Calculated properties

crystal; space group; system; theory; remark; result
zinc blende GaN co-doped with 12.5% Zn and 12.5% Hf on the cation sites; -; stress-free, one quasi-random Ga36Zn6Hf6N48 cell; DFT (LDA); not checked against measurements; total energy difference with respect to the wurtzite phase -2.4 meV per formula unit
the gas-phase reaction FeCpMe(CO)2 → FeCpMe(CO) + CO; -; -; PBE0-D3(BJ); this method missed its lab check; "reaction enthalpy for bond cleavage at 298 K 130.7 kJ mol⁻¹; reaction entropy at 298 K and 1 bar 185 J/(mol K)"
monoclinic HfO2; P21/c; Co migration by the interstitial mechanism, path: the lowest for long-range travel along one line, charge +2; DFT-HSE06; "a change of spin could lower the barrier; a rival form or path lies close; the supercell may bias an open shell's anisotropy; not checked against measurements"; "slope of migration energy vs. tensile biaxial strain in the (001) plane -59 meV/%; dE_m/dε (uniaxial stress ∥ [100], tensile ε > 0) -18 meV/%"
reaction CHFBrI(g) + e⁻ → CHFBr⁺(g) + I(g) + 2e⁻; -; -; ωB97M-V//ωB97X-D3(BJ); -; thermodynamic energy threshold E_thr at 0 K 10.28 eV
isolated Nb⁰–Hf⁰ atom pair; -; lowest electronic state found, head-on collision, by centre-of-mass energy; scalar-relativistic MP2; "not checked against measurements; lacks spin-orbit coupling, which matters here; less sure, as one determinant describes the pair poorly; far from CCSD(T), as second order isn't enough"; "classical turning point at 1 eV 1.700 Å; classical turning point at 3 eV 1.646 Å"
amorphous InZnO_x (In/Zn = 5/1); -; "O atom (bonded to 3 In and 1 Zn; 3.82 Å from the defect) at interstitial H (charge -1; as a hydroxyl; nearest metals Zn at 2.1 Å, In at 2.5 Å, In at 2.5 Å, In at 2.6 Å and In at 3.2 Å)"; DFT-r2SCAN; "such values missed their lab check; a learned potential made the glass; it may ionize in a larger cell; metals trap two of the electrons, and in HSE06 such forms are almost never as stable as charge +1"; "NQCC C_Q for ¹⁷O 3.65 MHz; EFG asymmetry parameter η 0.77"
reaction CoCp(CO)* → Co(Cp)* + CO* on Si-terminated CoSi2(111); -; -; RPBE//rev-vdW-DF2; this method puts whole depositions too far uphill; surface reaction energy ΔE, each adsorbate in its own cell -1.17 eV
quartz (silica); No. 154; Re-for-Si substitution, charge -1, spin 2, about C2 symmetry, nucleus: Si with 4 O at 1.58 to 1.63 Å, 3.18 Å from the atom with the most spin, mean of 2 alike; PBEsol on HSE06 geometries; the ground state is unsure; integrated spin magnetization in the atom's Voronoi volume 0.015 electrons
OH-covered Cu2O(100) (5.6 bridging OH per nm²), a model for native Cu oxide; -; "reaction C2H3O2* + H2O → AcOH + OH* at a full inhibitor layer of acetic acid (bound by AcOH + OH* → C2H3O2* + H2O; 5.6 per nm²), 1.43 nm² cell"; rev-vdW-DF2//r2SCAN+rVV10; "r2SCAN+rVV10 missed its lab check on layers' densities and losses; the reference surface relaxed to a lower form; the top comes before the co-reactant splits"; "transition-state energy relative to the adsorbed state 0.83 eV; transition-state energy referenced to the reactants at infinite separation 0.50 eV"
the gas-phase reaction GeCl3(NHMe) → GeHCl3 + HN=CH2; -; -; ωB97M-V//PBE0-D3(BJ); not checked against measurements; "reaction enthalpy at 298 K 128.8 kJ mol⁻¹; Gibbs free energy of reaction at 298 K and 1 bar 84 kJ mol⁻¹; Gibbs free energy of reaction at 500 K and 1 bar 53 kJ mol⁻¹; Gibbs free energy of reaction at 700 K and 1 bar 22 kJ mol⁻¹"
Ru(0001) (clean surface); -; "reaction [C5H14NSi]* + HfCl4 → Cl* + [C5H14NSi]HfCl3* at a full inhibitor layer of (dimethylamino)trimethylsilane (bound by SiMe3(NMe2) → SiC5H14N* + ½ H2; 1.9 per nm²), 1.57 nm² cell"; optB88-vdW//r2SCAN+rVV10; not checked against measurements; "transition-state energy referenced to the reactants at infinite separation 0.61 eV; transition-state energy relative to the adsorbed state 1.12 eV; reaction energy from the separated reactants to the adsorbed products 0.04 eV"
the gas-phase dissociative electron attachment e⁻ + SiCpF → SiF⁻ + Cp; -; -; PBE0-D3(BJ)//ωB97X-D3(BJ); not checked against measurements; thermodynamic energy threshold E_thr at 0 K 2.36 eV
gallium phosphide; -; interstitial C (C_i) diffusion, path: the lowest for long-range travel, charge 0; DFT-r2SCAN; not checked against measurements; "ΔP_min, lowest principal value of the transition-state elastic dipole tensor less the orientational average of the ground-state one (P > 0 for expansion) -7.8 eV; intermediate principal value of the saddle-point elastic dipole tensor relative to the orientation-averaged ground state (positive = expansive) 0.2 eV; max. principal value of the migration dipole tensor, transition state minus orientational average of the ground state (> 0 for expansion) 6.7 eV"
Pt(CH3)3 adsorbed on the Pt (111) facet; -; -; optB88-vdW//rev-vdW-DF2; the same calculation in rev-vdW-DF2 missed its lab check; formation energy relative to Pt(s), CH4(g) and H2(g) 1.59 eV
crystalline germanium (Fd-3m) with 3.4×10²⁰ cm⁻³ of gallium impurities occupying 0.781% of the lattice sites; -; periodic array of neutral dopants, at the undoped r2SCAN lattice, no spin-orbit coupling, conduction band edge taken at L; DFT-r2SCAN; not checked against measurements; number of valence-band holes per acceptor 1
process H2O2 + GeH(GeH3)(SiH3)2 → H2O + GeH(SiH3)2(OGeH3) in the aqueous phase; -; undissociated molecules at 1 mol/L in pure water, no explicit solvent; DLPNO-CCSD(T)/CBS//B3LYP-D4 plus ωB97M-V/SMD solvation; checked against only a few measurements; ΔG_rxn at 25 °C -334.6 kJ mol⁻¹
the aqueous conversion of [CeF4(H2O)4] (dodecahedral, singlet) to [CeF4(H2O)3] (pentagonal bipyramidal, singlet); -; balanced by liquid water; r2SCAN-D4/SMD//B3LYP-D4 with no outer waters; not checked against measurements; ΔG⦵ at 25 °C -2.3 kJ mol⁻¹
substrate-free 1L 2H-WS2 with one Zr adatom; -; -; DFT-HSE06; "the same atoms are lower as another defect; such values missed their lab check"; "(1+/0) donor level above the valence band 1.56 eV; (1+/0) donor level below the conduction band 0.80 eV; Fermi-level position of the +1/0 charge-state transition, with the vacuum level as zero -4.55 eV; (0/1-) acceptor level above the valence band 2.60 eV; (0/1-) acceptor level below the conduction band -0.24 eV; Fermi-level position of the 0/-1 charge-state transition, with the vacuum level as zero -3.51 eV"
H-passivated Si(110) (one H per top Si atom) in which 7.2 H/nm² have been swapped for F; -; 1.25 nm² cell; r2SCAN+rVV10; this method missed its lab check on level shifts; vacuum-level shift ΔE_vac from the unmodified surface, with the slab-interior potential as reference 1.28 eV
polar orthorhombic (Pca21) HfO2 with Te on 3.12% of the cation sites; -; stress-free, one quasi-random Hf31TeO64 cell, uniform polarization reversal with oxygen crossing the cation planes, through Pbcm; r2SCAN+rVV10; -; "mean anion displacement relative to the cations 0.698 Å; path-averaged dynamical charge of the anion -2.07 e"
hafnium nitride; No. 225; vacancy-mediated Si diffusion, on Hf's site, paired with a vacancy of Hf; DFT-r2SCAN; -; "Bader charge of Si in the lowest-energy configuration 2.90 e; magnetic moment of Si in the lowest-energy state 0.0 μ_B; relaxation volume in the lowest-energy state -5.9 Å^3; shortest Si-N distance in the lowest-energy state 1.84 Å"
the reaction CCHCO* → CCHC* + O* on Ir(211); -; -; harmonic transition-state theory on rev-vdW-DF2; this method missed its lab check on barriers; "log10(k1/s⁻¹), forward step, T = 200 °C -4.8; log10(k1/s⁻¹), forward step, T = 300 °C -1.8; log10(k1/s⁻¹), forward step, T = 400 °C 0.2; log10 of the reverse rate coefficient in s⁻¹ per surface site at 300 °C, for unit coverages of the reacting species -2.3"
the reaction B2* → 2 B* on Al/Ir-terminated IrAl(110); -; -; rev-vdW-DF2; this method missed its lab check; activation energy (Ea) relative to the adsorbed reactant state 1.16 eV
reaction Ti(N(CH3)2)2Cl* → Ti(N(CH3)2)Cl* + N(CH3)2* on Si-terminated C54-TiSi2(111); -; -; harmonic transition-state theory on optB88-vdW//rev-vdW-DF2; the same calculation in rev-vdW-DF2 missed its lab check on barriers; "log10(k1/s⁻¹), forward step, T = 200 °C 12.4; log10(k1/s⁻¹), forward step, T = 300 °C 12.4; log10(k1/s⁻¹), forward step, T = 400 °C 12.5; log10 of the reverse rate coefficient in s⁻¹ per surface site at 300 °C, for unit coverages of the reacting species 10.8"